(101) surface of α-cristobalite SiO₂ with 4.9 Q³ silanols per nm², reaction O-In(acac)2* + H2O → O-In(OH)(acac)* + Hacac (co-reactant's ligand exchange; following O-H* + In(acac)3 → O-In(acac)2* + Hacac; the grafted In is bonded to one O and one OH of the surface), in-plane supercell area of 1.63 nm² by transition-state theory on HSE06-D3(BJ)//r2SCAN+rVV10 (remark: r2SCAN+rVV10 missed its lab check on barriers; a higher saddle may lie on the way; a lower path may exist; the products lie above the transition state) -> log10 of the rate constant of crossing the barrier in s⁻¹ (from the adsorbed state, 300 °C) 4.7, log10 of the rate constant of crossing the barrier in s⁻¹ (from the adsorbed state, 400 °C) 5.9
NH₂/H-terminated AlN(101̄0) (one NH₂ per surface Al, one H per surface N), reaction N-AlCl2* + NH3 + NH3 → N-AlCl(NH2)* + NH3·HCl (co-reactant's ligand exchange; following N-H* + AlCl3 → N-AlCl2* + HCl; the grafted Al is bonded to one N and two NH2 of the surface), in-plane supercell area of 0.93 nm² by transition-state theory on HSE06-D3(BJ)//r2SCAN+rVV10 (remark: r2SCAN+rVV10 missed its lab check on barriers; the products lie above the transition state) -> log10 of the rate constant of crossing the barrier in s⁻¹ (from the adsorbed state, 100 °C) 0.6, log10 of the rate constant of crossing the barrier in s⁻¹ (from the adsorbed state, 200 °C) 3.3, log10 of the rate constant of crossing the barrier in s⁻¹ (from the adsorbed state, 300 °C) 5.0, log10 of the rate constant of crossing the barrier in s⁻¹ (from the adsorbed state, 400 °C) 6.3
bixbyite-structure In₂O₃(111) fluorinated to 3.4 F per nm², ligand transfer F* + SiHCl(CH3)2 → Cl* + SiHF(CH3)2, which hands Cl to a top In atom (originally bonded to 3 O and 3 F), surface area of 1.78 nm² per cell by transition-state theory on ωB97M-V//r2SCAN+rVV10 (remark: r2SCAN+rVV10 missed its lab check on barriers; the reagent may bind far more strongly at the surface's O) -> log10 of the rate constant of crossing the barrier in s⁻¹ (from the adsorbed state, 150 °C) 2.6, log10 of the rate constant of crossing the barrier in s⁻¹ (from the adsorbed state, 250 °C) 4.4, log10 of the rate constant of crossing the barrier in s⁻¹ (from the adsorbed state, 350 °C) 5.6
amorphous Si3N4 with 4.3 NH2 and 4.3 NH per nm², reaction NH2* + H2O2 → OOH* + NH3 (surface group's replacement), in-plane supercell area of 1.16 nm² by transition-state theory on rev-vdW-DF2//r2SCAN+rVV10 (remark: not checked against measurements; its edge-sharing tetrahedra may be unusually reactive; one patch of a glass that a learned potential made) -> log10 of the rate constant of crossing the barrier in s⁻¹ (from the adsorbed state, 400 °C) 4.0
a-InGaZnO₄ at a surface coverage of 6.9 OH/nm², reaction O-H* + InEt3 → O-InEt2* + C2H6 (first ligand exchange), in-plane supercell area of 1.16 nm² by transition-state theory on r2SCAN+rVV10 (remark: this method missed its lab check on barriers; one patch of a glass that a learned potential made) -> log10 of the rate constant of crossing the barrier in s⁻¹ (from the adsorbed state, 100 °C) 8.6, log10 of the rate constant of crossing the barrier in s⁻¹ (from the adsorbed state, 200 °C) 9.4, log10 of the rate constant of crossing the barrier in s⁻¹ (from the adsorbed state, 300 °C) 9.9, log10 of the rate constant of crossing the barrier in s⁻¹ (from the adsorbed state, 400 °C) 10.3
otherwise uncovered (110) surface of InP, reaction AsH2* → AsH* + H* (decomposition of an adsorbed fragment; the group's H moves to a surface P atom that is three or more bonds from its site) at two bonded surface atoms (In-AsH2 and P-H), A = 1.47 nm² per surface cell by transition-state theory on rev-vdW-DF2//r2SCAN+rVV10 (remark: r2SCAN+rVV10 missed its lab check on barriers) -> log10 of the rate constant of crossing the barrier in s⁻¹ (400 °C) 4.3, log10 of the rate constant of crossing the barrier in s⁻¹ (550 °C) 5.7, log10 of the rate constant of crossing the barrier in s⁻¹ (700 °C) 6.7
otherwise clean Si(001)-(2×1) with rebonded SB step edges, reaction SiH2CH3* → SiH2* + CH3* (decomposition of an adsorbed fragment; the group's CH3 moves to a surface Si atom that is two bonds from its site, and its Si atom bonds to a surface Si atom that is bonded to its site) at two neighbouring rebonded atoms at a step's foot (Si-SiH2CH3 and Si-H), A = 4.73 nm² per surface cell by transition-state theory on rev-vdW-DF2//r2SCAN+rVV10 (remark: r2SCAN+rVV10 missed its lab check on barriers; a bare dimer is flat rather than buckled in some state; its electronic state is in doubt; the steps were kept buckled, though a level form with spins is lower in some methods) -> log10 of the rate constant of crossing the barrier in s⁻¹ (400 °C) 4.1, log10 of the rate constant of crossing the barrier in s⁻¹ (600 °C) 5.8, log10 of the rate constant of crossing the barrier in s⁻¹ (800 °C) 6.9, log10 of the rate constant of crossing the barrier in s⁻¹ (1000 °C) 7.7
Cl-terminated Ge(100)-(2×1) (one Cl per dimer atom), etch step (*Ge)2(*GeCl)GeCl + HF(g) → (*Ge)2GeClF + *GeHCl (HF breaking the Ge-Ge dimer bond), simulation cell of 1.28 nm² by transition-state theory on HSE06-D3(BJ)//r2SCAN+rVV10 (remark: r2SCAN+rVV10 missed its lab check on barriers) -> log10 of the rate constant of crossing the barrier in s⁻¹ (from the adsorbed state, 25 °C) -14.0, log10 of the rate constant of crossing the barrier in s⁻¹ (from the adsorbed state, 250 °C) -2.6
otherwise hydrogen-terminated Ge(001) 2x1 surface, reaction Cl* + H* → HCl(g) (recombinative desorption) at facing atoms of two dimer rows (Ge-Cl and Sn-H), A = 2.56 nm² per surface cell by transition-state theory on RPBE//r2SCAN+rVV10 (remark: r2SCAN+rVV10 missed its lab check on barriers) -> log10 of the rate constant of crossing the barrier in s⁻¹ (300 °C) -1.9, log10 of the rate constant of crossing the barrier in s⁻¹ (400 °C) 0.4, log10 of the rate constant of crossing the barrier in s⁻¹ (500 °C) 2.1
Ru(101̄0) with 4.4×10¹⁴ cm⁻² F adsorbed on the terrace, etch step *RuO + *F → RuOF(g) (the Ru is an adatom, and takes F from the terrace), surface area of 0.92 nm² per cell by transition-state theory on rev-vdW-DF2//r2SCAN+rVV10 (remark: not checked against measurements; its electronic state is in doubt; r2SCAN+rVV10's magnetism here may be an artefact; the products lie above the transition state; the saddle may be that of another motion) -> log10 of the rate constant of crossing the barrier in s⁻¹ (25 °C) 11.0, log10 of the rate constant of crossing the barrier in s⁻¹ (250 °C) 11.8, log10 of the rate constant of crossing the barrier in s⁻¹ (600 °C) 12.2
(110) face of GaP, otherwise bare, reaction CH3* → CH2* + H* (decomposition of an adsorbed fragment; the group's H moves to a surface P atom that is three or more bonds from its site, and its C atom bonds to a surface Ga atom that is two bonds from its site) at two bonded surface atoms (Ga-CH3 and P-H), in-plane supercell area of 1.25 nm² by transition-state theory on r2SCAN+rVV10 (remark: this method missed its lab check on barriers) -> log10 of the rate constant of crossing the barrier in s⁻¹ (400 °C) -9.2, log10 of the rate constant of crossing the barrier in s⁻¹ (550 °C) -5.3, log10 of the rate constant of crossing the barrier in s⁻¹ (700 °C) -2.6
clean alpha-Al₂O₃ (11̄02), etch step *OH + *OH → *O + H2O(g) (H2O forming from OH and a neighbouring OH; once the site has reacted with 2 HBr), simulation cell of 1.22 nm² by transition-state theory on r2SCAN+rVV10 (remark: not checked against measurements; the initial surface may have a lower form; the products lie above the transition state) -> log10 of the rate constant of crossing the barrier in s⁻¹ (25 °C) -11.0, log10 of the rate constant of crossing the barrier in s⁻¹ (250 °C) -0.5, log10 of the rate constant of crossing the barrier in s⁻¹ (600 °C) 5.2
hydroxylated monoclinic HfO₂(1̄11) surface with terminal and bridging OH densities of 2.3 and 2.3 nm⁻², respectively, reaction O-H* + O-Ti(OiPr)3* → (O)2Ti(OiPr)2* + iPrOH (later ligand exchange; following O-H* + Ti(OiPr)4 → O-Ti(OiPr)3* + iPrOH; the grafted Ti is bonded to two O of the surface), A = 1.31 nm² per surface cell by transition-state theory on RPBE//r2SCAN+rVV10 (remark: r2SCAN+rVV10 missed its lab check on barriers; a higher saddle may lie on the way; a lower path may exist) -> log10 of the rate constant of crossing the barrier in s⁻¹ (100 °C) -11.1, log10 of the rate constant of crossing the barrier in s⁻¹ (200 °C) -6.1, log10 of the rate constant of crossing the barrier in s⁻¹ (300 °C) -2.9, log10 of the rate constant of crossing the barrier in s⁻¹ (400 °C) -0.6
clean GaAs(110), reaction PH2C(CH3)3(g) → PHC(CH3)3* + H* (dissociative adsorption; PHC(CH3)3 goes to the Ga atom and H to the As atom) at two bonded surface atoms (bare Ga and bare As), 1.35 nm² cell by transition-state theory on rev-vdW-DF2//r2SCAN+rVV10 (remark: r2SCAN+rVV10 missed its lab check on barriers) -> log10 of the rate constant of crossing the barrier in s⁻¹ (from the adsorbed state, 400 °C) 3.0, log10 of the rate constant of crossing the barrier in s⁻¹ (from the adsorbed state, 550 °C) 4.9, log10 of the rate constant of crossing the barrier in s⁻¹ (from the adsorbed state, 700 °C) 6.1
otherwise uncovered (110) surface of GaSb, reaction C2H5* + H* → C2H6(g) (recombinative desorption) at two top atoms that face each other across a trough (Ga-C2H5 and Sb-H), A = 1.58 nm² per surface cell by transition-state theory on HSE06-D3(BJ)//r2SCAN+rVV10 (remark: r2SCAN+rVV10 missed its lab check on barriers) -> log10 of the rate constant of crossing the barrier in s⁻¹ (400 °C) 5.0, log10 of the rate constant of crossing the barrier in s⁻¹ (550 °C) 6.4, log10 of the rate constant of crossing the barrier in s⁻¹ (700 °C) 7.4
CoCl₂(101̄4) slab, ligand transfer Cl* + Al(CH3)3 → CH3* + AlCl(CH3)2, which hands CH3 to a top Co atom (originally bonded to 5 Cl), surface area of 1.49 nm² per cell by transition-state theory on rev-vdW-DF2//r2SCAN+rVV10 (remark: r2SCAN+rVV10 missed its lab check on barriers; a higher saddle may lie on the way; a lower path may exist; the products lie above the transition state) -> log10 of the rate constant of crossing the barrier in s⁻¹ (from the adsorbed state, 150 °C) 7.6, log10 of the rate constant of crossing the barrier in s⁻¹ (from the adsorbed state, 250 °C) 8.7, log10 of the rate constant of crossing the barrier in s⁻¹ (from the adsorbed state, 350 °C) 9.5